DFT results

monoclinic HfO2 (P21/c), Al on Hf's site next to a vacancy of O, in its lowest form at each charge; DD-r²SCAN (remark: not checked against measurements); algebraically smallest eigenvalue of Pij, the elastic dipole tensor, in the -1 charge state with EF at the valence-band edge (positive if the crystal expands) -15.7 eV; intermediate principal value of the force dipole tensor (elastic dipole, positive for dilation of the crystal) in the -1 charge state, EF at the valence band top -4.4 eV; highest elastic dipole principal value for the defect with charge -1, Fermi level at the top of the valence band (expansion positive) -2.7 eV
alpha-quartz silicon dioxide (P3₂21, #154), nitrogen substitutional on oxygen neighboring a magnesium substitutional on silicon, charge +1, spin 1, about C1 symmetry, nucleus: Mg with 4 O at 1.84 to 2.19 Å, part of the defect, 3.49 Å from the atom with the most spin; DD-PBE0 on HSE06 geometries (remark: the isotropic part lacks core polarization); isotropic hyperfine constant a(²⁵Mg) 0.08 MHz; anisotropic ²⁵Mg hyperfine coupling constant b (A∥ = a + 2b) -0.10 MHz
pseudomorphic Ru/Rh(100), θ = 1 ML; r²SCAN+rVV10; workfunction 5.14 eV; shortest distance between the first layer and substrate Rh atoms 2.60 angstrom; Bader atomic charge averaged over the first layer 0.06 e; abs(ms) per atom in the topmost layer, Hirshfeld partitioning 0.64 μB; εd − EF (top layer) -1.47 eV
dissociative ionization of gaseous HN₃ into N₂H + N⁺ + 2 e⁻ by electron impact, parent molecule: hydrazoic acid; B2GP-PLYP-D3(BJ)//ωB97X-D3(BJ) (remark: this method's mean absolute error is over its lab check's limit); 0 K thermochemical limit for the reaction 18.94 eV
molecule of O₂ occupying an interstice of the amorphous Ga₂O₃ network, void-adjacent site whose q = 0 configuration is triplet O₂ with neither O metal-bound; HSE06 (remark: a learned potential made the glass; not checked against measurements, and a related check on crystals missed; one site in one model); E_CBM - E(0/2-) 1.31 eV; E_CBM - E(0/-) 1.04 eV; E_CBM - E(-/2-) 1.57 eV
hydroxylated bixbyite In₂O₃(111) (3.4 bridging OH per nm²) with adsorbed H₂, coverage 0.56 × 10¹⁴ cm⁻², molecular state; rev-vdW-DF2//r²SCAN+rVV10 (remark: not checked against measurements); E_ads (negative for stable adsorption) -0.08 eV
SiI/Ti₅Si₃(0001) with mixed Si/Ti termination; rev-vdW-DF2 (remark: this method missed its lab check; the program warned about an electronic state); energy of formation from SiH₄(g), HI(g) and H₂(g) -2.04 eV
zinc-blende GaAs (F-43m), interstitial Cr; DD-RSH-CAM; d_min(Cr–Ga), q = +2 2.66 angstrom; d_min(Cr–As), q = +1 2.55 angstrom
indium gallium zinc oxide (ZnInGaO₄) (R3m, #160), yttrium substitutional on gallium, ordered model, q = 0, orientational average; PBEsol (partly with r²SCAN force constants) + T-matrix and Boltzmann transport (remark: the same calculation in r2SCAN missed its lab check; the real, disordered material conducts heat much less well); 300 K lattice thermal conductivity at a defect density of 1E17 cm-3 23.2 W/m·K; phononic thermal conductivity at 300 K with 1 × 10¹⁸ defects per cubic centimeter 23.2 W/m·K; κL at 300 K with 1 × 10¹⁹ defects/cm³ 22.9 W/m·K; 300 K lattice thermal conductivity at a defect density of 1E20 cm-3 21.1 W/m·K; lattice thermal conductivity κL (300 K, 1e21 defects/cm³) 15.4 W/m·K
AlH₂F adsorbate on RuAl(100), Al-terminated; optB88-vdW//rev-vdW-DF2 (remark: the same calculation in rev-vdW-DF2 missed its lab check); adsorption energy (negative values indicate binding) -2.38 eV; ΔEf (vs. Al(s), HF(g), H₂(g)) -3.05 eV
alpha-stannous oxide, boron interstitial, optimal growth conditions for doping, B at -2.13 eV on a chemical-potential scale where the pure element is 0; r²SCAN+rVV10 with HSE06 band edges + a hydrogenic model with r²SCAN's band mass (remark: an unsure finite-size correction; a lower state may be missing; not checked against measurements); formation energy at the VBM for charge state 0 3.72 eV
bare Mo(110), surface Mo atom (bonded to H and 10 Mo; level with the adsorbate-free surface's top heavy atom; one of 6 alike) beside reacted AsH3 (split into As (on Mo) and 3 × H (on Mo)), coverage 0.89 per nm²; r²SCAN+rVV10 (remark: other products may be lower); length of the Mo–H bond 1.91 angstrom; shortest Mo–Mo bond length 2.64 angstrom; d_max(Mo–Mo) 3.15 angstrom
gaseous TiOI2, name: diiodooxotitanium; ωB97M-V//ωB97X-D3(BJ) (remark: not checked against measurements); vertical ionisation energy (VIE) 9.91 eV; AIE (cation rearranges) 9.36 eV; adiabatic electron affinity EA_ad 3.03 eV
adsorbate-free Ru(0001) surface, ordered monolayer of the amine C4H11N (R-NH2 → RNH2*, R = butyl), packing density 4.54 molecules/nm², 2 per supercell; optB88-vdW on rev-vdW-DF2 geometries (remark: not checked against measurements; noisy by about 0.05 eV); Φ_bare 5.32 eV
decomposition of adsorbed SiI₂N(C(CH₃)(NCH(CH₃)₂))(CH(CH₃)₂) to adsorbed N,N'-diisopropylacetamidinate and adsorbed SiI₂ on the silicon-terminated (111) surface of NiSi₂, iPr-amd: N,N'-diisopropylacetamidinate; RPBE//rev-vdW-DF2 (remark: a reactant or product has no intact minimum; further bonds break past the saddle); barrier height from the adsorbed reactant to the transition state 0.75 eV
TiN(100) (clean surface), RuO4 adsorbed on a full inhibitor layer of trichloro(propyl)silane (bound by Si(nPr)Cl3 → SiC3H7Cl2* + Cl*; 1.7 per nm²), in-plane cell area 1.78 nm²; rev-vdW-DF2//r²SCAN+rVV10 (remark: not checked against measurements; its electronic state is in doubt); adsorption energy of the intact molecule, negative when bound -5.08 eV
the reaction SiBr3N(CH3)2* → SiBr2N(CH3)2* + Br* on Si-terminated hexagonal MoSi2(10-11); r²SCAN+rVV10//rev-vdW-DF2 (remark: not checked against measurements; the surface itself rearranges); surface reaction energy ΔE, each adsorbate in its own cell -1.51 eV
O2 adsorbed on Al-terminated γ-TiAl(110); detailed balance with unit sticking on optB88-vdW//rev-vdW-DF2 (remark: the same calculation in rev-vdW-DF2 missed its lab check on binding energies; a stray imaginary mode, so a lower structure may lie near; some starts fell apart, so it may be short-lived); log10(kd/s⁻¹) for desorption at 200 °C -7.0; log10(kd/s⁻¹) for desorption at 300 °C -3.1; log10(kd/s⁻¹) for desorption at 400 °C -0.4
the transition state of the gas-phase oxidative addition RhCl(CO) + CH4 → RhH(CH3)Cl(CO), singlet path; ωB97X-D3(BJ); breaking carbon–hydrogen bond distance 1.48 angstrom; MBO of the breaking C–H bond 0.34; forming Rh–C bond length 2.10 angstrom; MBO(Rh···C) for the bond being formed 0.76; forming Rh–H bond length 1.54 angstrom; MBO(Rh···H) for the bond being formed 0.69
bare Rh(111) slab, C atom (bonded to O and 2 C, and to Rh of the surface) of intact adsorbed acetone, adsorbed at a surface density of 1.01 × 10¹⁴ per cm²; r²SCAN ΔSCF on r²SCAN+rVV10 geometries (remark: not checked against measurements); core-level C 1s binding-energy shift (relative to C bonded to O and 2 C in gaseous acetone, after adding the adsorbate-free surface's work function) -3.77 eV; initial-state part of the C 1s shift (relative to C bonded to O and 2 C in gaseous acetone, after adding the adsorbate-free surface's work function) 0.33 eV; final-state (screening) part of the C 1s shift (relative to C bonded to O and 2 C in gaseous acetone, after adding the adsorbate-free surface's work function) -4.10 eV
Zn-doped, O-deficient tetragonal Hf₀.₅Zr₀.₅O₂ (P42/nmc) with Zn on 3.12% of cation sites and compensating vacancies on 1.56% of O sites, Zr₁₆Hf₁₅ZnO₆₃ SQS supercell, one configuration, matched to the polar phase's (111) plane at -2% biaxial strain, own lowest-energy orientation; r²SCAN+rVV10 (remark: the tetragonal cell is distorted, and is tetragonal only on average); average AIM (Bader) charge of Zn 1.36 e; average AIM (Bader) charge of Hf 2.73 e; average AIM (Bader) charge of Zr 2.69 e; average AIM (Bader) charge of O -1.35 e
unsupported (100) nanosheet comprising 6 cationic layers of t-Hf₀.₅Zr₀.₅O₂ (P42/nmc), Miller indices referred to a 3.6 × 3.6 × 5.2 Å cell, alternating Hf and Zr planes, clean surface; one-shot HSE06 on r²SCAN+rVV10 orbitals and geometries (remark: not checked against measurements; the film left that phase as it relaxed, and what it became depends on the search; the k-mesh can miss a band edge); IP (average of both sides) 6.77 eV; E_vac − E_CBM averaged over both faces 1.54 eV; calculated E_gap (counting any surface states) 5.2 eV
gas-phase reaction BMe2(tBu) → BHMe2 + Me2C=CH2; PBE0-D3(BJ) (remark: the same calculation in ωB97M-V missed its lab check); one-step enthalpy of the transition state relative to the reactants at 298 K 125.7 kJ/mol; activation entropy ΔS‡ at T = 298 K and p = 1 bar for a single step -31 J/(mol K)
the aqueous equilibrium [Sn(H2O)5]²⁺ + C2H7NO ⇌ [Sn(C2H8NO)(OH)(H2O)3]²⁺ + H2O, ligand, in any protonation state: ethanolamine; LC-ωPBE-D3(BJ)/SMD//B3LYP-D4 with no outer waters (remark: the same calculation in ωB97M-V/SMD missed its lab check; the method's mean absolute error on like measurements is 8.8 log units); base-10 logarithm of the binding constant K at 25 °C 8.9
amorphous In-Zn mixed oxide with a molar In-to-Zn ratio of 1:3, Zn atom (bonded to 4 O; 2.73 Å from the defect) at an O vacancy holding one H (charge +1; as H on metal; the missing O was bonded to 2 In and 2 Zn; nearest metals In at 2.1 Å, Zn at 2.2 Å, In at 2.5 Å, Zn at 2.7 Å and Zn at 2.7 Å); r²SCAN (remark: such values missed their lab check; a learned potential made the glass); ⁶⁷Zn quadrupole coupling C_Q (eQV_zz/h) 17.8 MHz; η (EFG) 0.86
fcc Cu(111) / D513 Ni2Al3(11-20) junction, bottom-up, matched 12:2 in-plane cells, ≤ 2.8% lattice strain, aligned close-packed directions; RPBE (remark: the same calculation in r2SCAN missed its lab check; an idealized interface); work of adhesion of Ni₂Al₃ on Cu 2.28 J/m2
gaseous FeOBr2, name: dibromooxoiron; binary-encounter-Bethe (BEB) theory on Hartree-Fock orbitals with an ωB97M-V threshold (remark: not checked against measurements; its ionization threshold is unsure; Hartree-Fock's electronic state may differ from DFT's); σ_ion (total, electron impact, 12 eV) 0.220 Å²; σ_ion (total, electron impact, 15 eV) 1.80 Å²; σ_ion (total, electron impact, 20 eV) 4.53 Å²; σ_ion (total, electron impact, 30 eV) 7.95 Å²; σ_ion (total, electron impact, 50 eV) 10.7 Å²; σ_ion (total, electron impact, 70 eV) 11.2 Å²
gas-phase dissociation Ir(CO)(PMe3)⁺ → Ir(CO) + PMe3⁺; ωB97M-V//ωB97X-D3(BJ) (remark: not checked against measurements; includes a large, rough spin-orbit shift); E_diss at 0 K 3.29 eV
gas-phase reaction SiBr4 + NH3 → SiBr3(NH2) + HBr; ωB97M-V//PBE0-D3(BJ) (remark: not checked against measurements; the barrier from the reactants' complex may be much higher); one-step activation enthalpy at 298 K relative to the separated reactants 56.6 kJ/mol; activation Gibbs energy ΔG‡ at 298 K and 1 bar for a single step, with separated reactants as the zero of energy 99 kJ/mol; activation Gibbs energy ΔG‡ at 500 K and 1 bar for a single step, with separated reactants as the zero of energy 128 kJ/mol; activation Gibbs energy ΔG‡ at 700 K and 1 bar for a single step, with separated reactants as the zero of energy 158 kJ/mol
WC (P-6m2), randomly placed W vacancies, 11.8 per 100 lattice sites, or 24% of the W sites; GGA-PBEsol (remark: some light atoms bonded to each other; not fully relaxed); density of states at the Fermi level 0.32 states/(eV atom)
α-aluminum oxide (R3̄c, #167), cobalt interstitial, overall spin moment 1 μB when the defect charge is 0, 0 μB when it is -1; HSE06 (remark: one charge is never the lowest (negative U)); acceptor ionization energy (0/-) 7.20 eV; E_CBM - E(0/-) 0.91 eV
Ti₂AlC (P6₃/mmc, #194), oxygen interstitial, in 1 bar H₂O + 1 bar H₂, provided no compound precipitates; PBEsol on rescaled r²SCAN geometries (remark: not checked against measurements; beyond the dilute limit, so only a formal value); log₁₀ solubility of O (O/host atomic ratio) at 100 °C 16.9; log₁₀ solubility of O (O/host atomic ratio) at 400 °C 8.2; log₁₀ solubility of O (O/host atomic ratio) at 800 °C 4.3